| crystal | symmetry | case | method | distance of the Gd atom from the lattice site, charge +1 [Å] |
|---|---|---|---|---|
| ordered Hf<sub>0.5</sub>Zr<sub>0.5</sub>O<sub>2</sub> | Cmmm, #65 | Gd<sub>Hf</sub> | HSE06 hybrid DFT | 0.05 |